Simulation summary

| formula | symmetry | functional | result |
|---|---|---|---|
| V2W3Cr2 | R-3m | r²SCAN | Fermi-level DOS projected onto V 3d orbitals (per eV per V atom) 0.43; Fermi-level DOS projected onto W 5d orbitals (per eV per W atom) 0.23; Fermi-level DOS projected onto Cr 3d orbitals (per eV per Cr atom) 0.35 |
| Sc2Hf2C3 | C2/m | r²SCAN | Fermi-level DOS projected onto Sc 3d orbitals (per eV per Sc atom) 0.68; Fermi-level DOS projected onto Hf 5d orbitals (per eV per Hf atom) 0.37; Fermi-level DOS projected onto C 2p orbitals (per eV per C atom) 0.13 |
| trigonal Pr4Mn2As5 | P-3m1, trigonal | r²SCAN | Fermi-level DOS projected onto Pr 5d orbitals (per eV per Pr atom) 0.37; Fermi-level DOS projected onto Mn 3d orbitals (per eV per Mn atom) 0.44; Fermi-level DOS projected onto As 4s orbitals (per eV per As atom) 0.001; Fermi-level DOS projected onto As 4p orbitals (per eV per As atom) 0.064 |
| Ba2Pt5Au5 | Pmmm | r²SCAN | Fermi-level DOS projected onto Ba 5d orbitals (per eV per Ba atom) 0.098; Fermi-level DOS projected onto Pt 5d orbitals (per eV per Pt atom) 0.64; Fermi-level DOS projected onto Au 5d orbitals (per eV per Au atom) 0.14 |
| trigonal NiCu2Zn6 | P-3m1, trigonal | r²SCAN | Fermi-level DOS projected onto Ni 3d orbitals (per eV per Ni atom) 0.43; Fermi-level DOS projected onto Cu 3d orbitals (per eV per Cu atom) 0.056; Fermi-level DOS projected onto Zn 3d orbitals (per eV per Zn atom) 0.005 |
| tetragonal Ca4AgSn3 | P4/mmm, tetragonal | r²SCAN | Fermi-level DOS projected onto Ca 3d orbitals (per eV per Ca atom) 0.20; Fermi-level DOS projected onto Ag 4d orbitals (per eV per Ag atom) 0.011; Fermi-level DOS projected onto Sn 5s orbitals (per eV per Sn atom) 0.039; Fermi-level DOS projected onto Sn 5p orbitals (per eV per Sn atom) 0.40 |
| YMn2Ga5 | I4/mmm | r²SCAN | Fermi-level DOS projected onto Y 4d orbitals (per eV per Y atom) 0.32; Fermi-level DOS projected onto Mn 3d orbitals (per eV per Mn atom) 0.38; Fermi-level DOS projected onto Ga 4s orbitals (per eV per Ga atom) 0.031; Fermi-level DOS projected onto Ga 4p orbitals (per eV per Ga atom) 0.17 |
| monoclinic SrCaNi | P21/m, monoclinic | r²SCAN+rVV10 | Fermi-level DOS projected onto Sr 4d orbitals (per eV per Sr atom) 0.72; Fermi-level DOS projected onto Ca 3d orbitals (per eV per Ca atom) 0.46; Fermi-level DOS projected onto Ni 3d orbitals (per eV per Ni atom) 0.58 |
| tetragonal La6RhZn | I4/mmm, tetragonal | r²SCAN | Fermi-level DOS projected onto La 5d orbitals (per eV per La atom) 0.84; Fermi-level DOS projected onto La 4f orbitals (per eV per La atom) 0.10; Fermi-level DOS projected onto Rh 4d orbitals (per eV per Rh atom) 0.47; Fermi-level DOS projected onto Zn 3d orbitals (per eV per Zn atom) 0.010 |
| orthorhombic Ag4BrF3 | Cmmm, orthorhombic | r²SCAN | Fermi-level DOS projected onto Ag 4d orbitals (per eV per Ag atom) 0.017; Fermi-level DOS projected onto Br 4p orbitals (per eV per Br atom) 0.042; Fermi-level DOS projected onto F 2p orbitals (per eV per F atom) 0.005 |
| orthorhombic YRuGe2 | Immm, orthorhombic | r²SCAN | Fermi-level DOS projected onto Y 4d orbitals (per eV per Y atom) 0.53; Fermi-level DOS projected onto Ru 4d orbitals (per eV per Ru atom) 0.90; Fermi-level DOS projected onto Ge 4s orbitals (per eV per Ge atom) 0.036; Fermi-level DOS projected onto Ge 4p orbitals (per eV per Ge atom) 0.33 |
| tetragonal CaRhIrGe2 | I-4m2, tetragonal | r²SCAN | Fermi-level DOS projected onto Ca 3d orbitals (per eV per Ca atom) 0.18; Fermi-level DOS projected onto Rh 4d orbitals (per eV per Rh atom) 0.25; Fermi-level DOS projected onto Ir 5d orbitals (per eV per Ir atom) 0.26; Fermi-level DOS projected onto Ge 4s orbitals (per eV per Ge atom) 0.033; Fermi-level DOS projected onto Ge 4p orbitals (per eV per Ge atom) 0.18 |
| YNi2Al2 | P4/nmm | r²SCAN | Fermi-level DOS projected onto Y 4d orbitals (per eV per Y atom) 0.94; Fermi-level DOS projected onto Ni 3d orbitals (per eV per Ni atom) 0.65; Fermi-level DOS projected onto Al 3p orbitals (per eV per Al atom) 0.54 |
| tetragonal Sc6CrS8 | I4/mmm, tetragonal | r²SCAN | Fermi-level DOS projected onto Sc 3d orbitals (per eV per Sc atom) 0.67; Fermi-level DOS projected onto Cr 3d orbitals (per eV per Cr atom) 0.12; Fermi-level DOS projected onto S 3p orbitals (per eV per S atom) 0.050 |
| tetragonal IrCuGe4 | I4/mcm, tetragonal | r²SCAN | Fermi-level DOS projected onto Ir 5d orbitals (per eV per Ir atom) 0.16; Fermi-level DOS projected onto Cu 3d orbitals (per eV per Cu atom) 0.044; Fermi-level DOS projected onto Ge 4s orbitals (per eV per Ge atom) 0.043; Fermi-level DOS projected onto Ge 4p orbitals (per eV per Ge atom) 0.11 |
| orthorhombic Y3Sn7 | Cmmm, orthorhombic | r²SCAN | Fermi-level DOS projected onto Y 4d orbitals (per eV per Y atom) 0.36; Fermi-level DOS projected onto Sn 5s orbitals (per eV per Sn atom) 0.049; Fermi-level DOS projected onto Sn 5p orbitals (per eV per Sn atom) 0.25 |